## an As vacancy near the interface of Al2O3 on Ga-terminated GaAs(001), 4.7 Å into the GaAs from interface 1, the upper cation-terminated (001) face of GaAs against Al2O3, at a site bonded to 4 Ga, Fermi level at the VBM of GaAs, against grey As
r²SCAN results
remark: one site in one model; not checked against measurements
defect formation energy E_f for q = +2: 3.71 eV
defect formation energy E_f for q = +1: 3.25 eV
defect formation energy E_f for q = 0: 3.70 eV
defect formation energy E_f for q = -1: 4.15 eV

## ZrC (space group No. 225), neutral missing Zr atom (v(Zr)), element-rich limits at μi = μi(pure element) or where a vacancy formation energy reaches zero, other compounds neglected
RPBE on r²SCAN geometries results
remark: not checked against measurements; a lower resting form isn't counted; the vacancy reconstructs
formation energy under Zr-rich conditions: 6.53 eV
formation energy under C-rich conditions: 5.66 eV